Calculations on Pt₂B [Fm-3m] with r2SCAN meta-GGA yield a reflectance (450 nm) of 58 %, a reflectance (550 nm) of 56 %, a reflectance (633 nm) of 54 % and a reflectance (650 nm) of 55 %.
With r2SCAN meta-GGA, we obtain for LaCuAs [P6₃/mmc] a reflectance (450 nm) of 36 %, a reflectance (550 nm) of 45 %, a reflectance (633 nm) of 47 % and a reflectance (650 nm) of 48 %.
With r2SCAN meta-GGA, we obtain for YbPtAl [Pnma] a reflectance (450 nm) of 53 %, a reflectance (550 nm) of 50 %, a reflectance (633 nm) of 60 % and a reflectance (650 nm) of 62 %.
Calculations on TaCoAu [I4mm] with r2SCAN meta-GGA yield a reflectance (450 nm) of 57 %, a reflectance (550 nm) of 56 %, a reflectance (633 nm) of 55 % and a reflectance (650 nm) of 54 %.